DFT results

the transition state of the gas-phase reaction MoF6 + Si(CH3)(OSiH3)3 → Mo(CH3)F5 + SiF(OSiH3)3 (singlet path; second reactant: a molecular model of a methyl; surface modeled: a low-k organosilicate) was studied in ωB97X-D3(BJ), where its magnitude of ν<sub>imag</sub> equals 275 cm^-1 and its sum of Hirshfeld atomic charges Σq over the fragment from reactant 1 equals -0.02 e.
The band of the Ge-H stretch of GeH bonded to three Si (one mode per cell) at the reacting site after the step SiH3CH3(g) → SiH2CH3* + H* (at neighbouring atoms of two dimers in one row (bare Ge and bare Ge)) on clean Si(001)-2×1 (2.4 nm² cell) was studied in PBEsol (remark: the product may have lower forms), where its harmonic frequency equals 1987 cm^-1.
H<sub>3</sub>PO<sub>4</sub>-induced splitting of Ga(OH)<sub>2</sub>(H<sub>2</sub>O)-AsH<sub>2</sub> (GaAs model cluster) at its Ga–As bond under aqueous conditions (3 further explicit waters, etchant at 1 mol/L, a path on which the metal first binds the new group) was studied in LC-ωPBE-D3(BJ)/SMD//B3LYP-D4 (remark: this method missed its lab check; the metal has fewer neighbors than in many solids, so may react far more easily than its film; the metal may hold too few waters; ωB97M-V's barriers on metals are below measured ones), where its Gibbs free energy barrier at 25 °C (largest rise from the reactants or any preceding minimum) equals 57.6 kJ mol⁻¹ and its log₁₀(k<sub>TST</sub>/s⁻¹) per bond (25 °C, [etchant] = 1 M) equals 2.7.
the gas-phase dissociation SiEt2Cl⁻ → SiEt2⁻ + Cl was studied in ωB97M-V//ωB97X-D3(BJ) (remark: not checked against measurements), where its dissociation energy D_0 equals 4.98 eV.
RuO4 adsorbed on a full inhibitor layer of trichloro(propyl)silane (bound by Si(nPr)Cl3 → SiC3H7Cl* + 2 Cl*; 1.3 per nm²) on bare Ru(0001) (1.57 nm² cell) was studied in transition-state theory on rev-vdW-DF2//r2SCAN+rVV10 (remark: not checked against measurements; with estimated vibrations), where its Arrhenius activation energy of molecular desorption at 250 °C equals 4.08 eV, its log10 of the rate coefficient for molecular desorption in s⁻¹ at 150 °C equals -30.9, its log10 of the rate coefficient for molecular desorption in s⁻¹ at 250 °C equals -21.5 and its log10 of the rate coefficient for molecular desorption in s⁻¹ at 350 °C equals -15.3.
Within harmonic transition-state theory on optB88-vdW//rev-vdW-DF2, *Co(CO)<sub>3</sub>(NO) decomposition to *Co(CO)<sub>3</sub> + *NO over the Si-terminated (111) facet of CoSi<sub>2</sub> already covered by 2.7 O adatoms per nm² (1.12 nm² cell) (remark: the same calculation in rev-vdW-DF2 missed its lab check on clean surfaces' barriers; the surface itself rearranges; DFT didn't follow the whole path) is found to have a lg(k<sub>fwd</sub>/s⁻¹) at 200 °C of 4.8, a lg(k<sub>fwd</sub>/s⁻¹) at 300 °C of 6.1, a lg(k<sub>fwd</sub>/s⁻¹) at 400 °C of 7.0, a log10 of the reverse rate coefficient in s⁻¹ per surface site at 300 °C, for unit coverages of the reacting species of -9.4 and a log10(reaction probability per collision from the gas) at 300 °C, site blocking by the layer ignored of -5.4.
Within unimolecular rate theory on r2SCAN-D4//PBE0-D3(BJ), gaseous Zn(C2H5)I (10 Pa in 100 Pa of N2) (remark: the same calculation in ωB97M-V missed its lab check on main-group rates) is found to have a log10 k<sub>uni</sub> (k<sub>uni</sub> in s⁻¹, summed over all one-step decomposition channels) at 100 °C of -14.6, a log10 k<sub>uni</sub> (k<sub>uni</sub> in s⁻¹, summed over all one-step decomposition channels) at 200 °C of -8.7, a log10 k<sub>uni</sub> (k<sub>uni</sub> in s⁻¹, summed over all one-step decomposition channels) at 300 °C of -4.9, a log10 k<sub>uni</sub> (k<sub>uni</sub> in s⁻¹, summed over all one-step decomposition channels) at 400 °C of -2.1 and a temperature at which the total single-step unimolecular decomposition rate constant reaches 0.01 s⁻¹ of 405 °C.
Within r2SCAN, wurtzite GaN with Er on 4.17% of the cation sites (stress-free, one quasi-random Ga46Er2N48 cell) (remark: not checked against measurements) is found to have a static dielectric constant perpendicular to c at fixed strain of 9.83 and an ε<sub>33</sub>^S (static) of 10.95.
Within CCSD(T)//PBE0-D3(BJ), the gas-phase reaction Hf(NEt2)(OMe)3 → Hf(NEt2)(OMe)2 + OMe (remark: not checked against measurements) is found to have a bond strength as the dissociation enthalpy at T = 298 K of 497.4 kJ mol⁻¹.
layered hexagonal AlN alloyed with In (33.3% of the cation sublattice), flat layers imposed (stress-free, one quasi-random Al32In16N48 cell) was studied in HSE06 on r2SCAN+rVV10 geometries (remark: not checked against measurements), where its relative energy with respect to the wurtzite phase equals 350.6 meV per formula unit.
Within PBE0-D3(BJ)//ωB97X-D3(BJ), the gas-phase dissociative ionization e⁻ + SH(NMe2) → S(NMe2)⁺ + H + 2 e⁻ (remark: not checked against measurements) is found to have a thermodynamic threshold (T = 0 K) of 10.62 eV.
SiCl on Mo(321) was studied in rev-vdW-DF2 (remark: this method missed its lab check; some starts fell apart, so it may be short-lived), where its formation energy (gas-phase references: SiH<sub>4</sub>, HCl, H<sub>2</sub>) equals -2.83 eV.
a near-interface H_i at the GaN(0001)/pseudomorphic Al<sub>0.25</sub>Ga<sub>0.75</sub>N interface (5.0 Å into the Al0.25Ga0.75N from interface 1, the Ga face, (0001), of GaN against Al0.25Ga0.75N, bonded to 1 Ga + 1 N at charge +1, bonded to 1 Al + 2 Ga at charge -1, Fermi level at the VBM of GaN, against H2 molecules) was studied in HISS (remark: one site in one model; not checked against measurements), where its formation energy, charge state +1 equals -1.15 eV, its formation energy, charge state 0 equals 3.11 eV and its formation energy, charge state -1 equals 5.46 eV.
Within PBEsol, brittle cleavage on a (0001) plane containing an interstitial nitrogen layer in Co in P6<sub>3</sub>/mmc (4.78 N per nm² or 1 per 4 primitive cells of the plane, neutral cell, cut between atomic planes 1.98 Å apart, with N in the crystal before cleaving) is found to have a N Bader charge of -1.12 e, a nearest N–Co separation of 1.824 angstrom, a N magnetic moment of 0.01 μB and a sheet-normal dilatation of 0.19 angstrom.
the dissociation of adsorbed CF<sub>3</sub>C(O)<sub>2</sub>CC(CF<sub>3</sub>)O into adsorbed CF<sub>3</sub>C(O)CC(CF<sub>3</sub>)O and O on Rh(211) was studied in RPBE//rev-vdW-DF2 (remark: not checked against measurements), where its energy change of the surface reaction, each species adsorbed on its own equals -0.67 eV.
The reaction Ru(EtCp)2 → C14H17Ru* + H* (by C-H scission, and then H2O leaves to the gas; Ru(EtCp)2 = bis(ethylcyclopentadienyl)ruthenium) at a full inhibitor layer of ethanol (bound by EtOH + OH* → C2H5O* + H2O; 5.6 per nm²), less one molecule per cell, on Cu<sub>2</sub>O(100) with 5.6×10¹⁴ cm⁻² bridging OH (copper native oxide model) (1.43 nm² cell, gas at 10 Pa) was studied in transition-state theory on r2SCAN+rVV10 (remark: not checked against measurements; from a constrained structure, not a true saddle; the highest top is that of the by-product's leaving; with estimated vibrations), where its log10 of the net rate per site in s⁻¹ at 150 °C, ignoring competing reactions equals -13.1, its log10 of the net rate per site in s⁻¹ at 250 °C, ignoring competing reactions equals -10.7 and its log10 of the net rate per site in s⁻¹ at 350 °C, ignoring competing reactions equals -9.0.